Calculated properties

CaCoTeO₆ (space group C2, monoclinic); r²SCAN+U and HSE06; stiffness coefficient c44 48.1 GPa; stiffness coefficient c55 49.6 GPa; stiffness coefficient c66 74.9 GPa; stiffness coefficient c15 14.1 GPa; stiffness coefficient c25 -15.3 GPa; stiffness coefficient c35 1.6 GPa
In₂S₅ (space group Cc, monoclinic); r²SCAN+rVV10 and r²SCAN (remark: signs depend on the cell's orientation); piezoelectric charge coefficient d11 0.8 pC/N; piezoelectric charge coefficient d12 -10.3 pC/N; piezoelectric charge coefficient d13 5.8 pC/N; piezoelectric charge coefficient d15 1.4 pC/N; piezoelectric charge coefficient d24 -1.7 pC/N; piezoelectric charge coefficient d26 -22.8 pC/N
6H-Ba₃YIr₂O₉; r²SCAN; u_rms of O along c at 298 K 0.092 Å; square root of the mean-square displacement (MSD) of O along an axis normal to c at 298 K 0.096 Å
BaPr₂CoS₅ (space group I4/mcm, tetragonal); r²SCAN; u_rms of S along c at 298 K 0.099 Å; square root of the mean-square displacement (MSD) of S along an axis normal to c at 298 K 0.102 Å